Computed values

crystal & space group & theory & remark & E$_{f}$ [eV per atom] \\
\hline
YRh2Sn & I4/mmm & RPA@r2SCAN & - & -0.8 \\
LuMnNO & P4/mmm & vdW-DF2 & not the ground state; doubtful: it includes the strain energy of another functional's geometry & -1.9 \\
Zr$_{2}$Ti$_{3}$Ir & R$\bar{3}$m & rev-vdW-DF2 & doubtful: it includes the strain energy of another functional's geometry & -0.5 \\
LaBiO$_{2}$S & P2$_{1}$/m & r2SCAN+D4 & - & -2.3 \\
KRhO$_{2}$ & P6$_{3}$/mmc & WC & - & -1.1 \\
TaTi$_{2}$SiC$_{4}$ & P3m1 & AM05 & - & 0.0 \\
Ag$_{3}$Te$_{2}$ & P$\bar{3}$m1 & DFT-LDA & - & 0.1 \\
Cd2MgSTe2 & P3m1 & r2SCAN meta-GGA & - & -0.8 \\
CaRhGe3 & I4mm & rSCAN & doubtful: it includes the strain energy of another functional's geometry & -0.6 \\
ZrAu$_{3}$ & I4/mmm & r2SCAN+SOC & - & -0.5 \\
Au$_{3}$InSb$_{2}$ & I4/mmm & DFT (PBEsol) & - & -0.1 \\
Ti$_{3}$STe$_{5}$ & P3m1 & HSE06 hybrid DFT & doubtful: it includes the strain energy of another functional's geometry & -0.9 \\
Sc2InAlN4 & P2/m & PET-OMat-S (machine-learned potential) & - & -1.1 \\
MnSn$_{4}$ & Im$\bar{3}$m & r2SCAN meta-GGA & - & 0.1 \\
BaRh$_{2}$In & R$\bar{3}$m & MS-PBEl & - & -0.3 \\
Mn$_{6}$N & P$\bar{3}$1m & TM & - & -0.1 \\
ZnTlAlSe2STe & P1 & rVV10 & doubtful: it includes the strain energy of another functional's geometry & -0.5 \\
BiGa$_{2}$Al$_{3}$As$_{6}$ & P3m1 & DFT-LDA & - & -0.3 \\
Cd2Nb2S7 & C2/m & r2SCAN meta-GGA & - & -0.8 \\
Nb$_{2}$Ta$_{3}$V & R$\bar{3}$m & HSE06 hybrid DFT & - & 0.1 \\
B$_{3}$GaP$_{4}$ & P3m1 & DFT (PBEsol) & - & -0.2 \\
Au$_{2}$SiBi$_{2}$ & P2$_{1}$/m & HSE06 hybrid DFT & - & 0.1 \\
TiV & Imma & HSE06 hybrid DFT & doubtful: the cell's symmetry or starting geometry may have kept it from a lower structure & 0.0 \\
K$_{2}$Li$_{4}$PSb & Pmm2 & DFT (PBEsol) & - & -0.5 \\
Be$_{2}$Zn$_{2}$Se$_{3}$Te & R3m & r2SCAN+rVV10 & - & -0.7 \\
Tl$_{3}$VSe$_{2}$S$_{2}$ & Fmm2 & r2SCAN meta-GGA & - & -0.7 \\
Ba$_{4}$SnSiSe$_{8}$ & Pm & optB86b-vdW & doubtful: it includes the strain energy of another functional's geometry & -1.5 \\
CsSrIrH$_{6}$ & F$\bar{4}$3m & SevenNet-l3i5 (machine-learned potential) & - & -0.4 \\
CsK$_{4}$H$_{5}$ & C2/m & DFT-LDA & doubtful: it includes the strain energy of another functional's geometry & -0.3 \\
TiRu$_{3}$C$_{2}$N$_{2}$ & I4/mmm & rev-vdW-DF2 & doubtful: it includes the strain energy of another functional's geometry & 0.2 \\
MgAl$_{2}$Se$_{2}$S$_{2}$ & P2 & DFT (PBEsol) & - & -1.1 \\
TaNb$_{3}$V$_{2}$C$_{3}$ & P3m1 & PET-MAD-S 1.6 (machine-learned potential) & - & -0.6 \\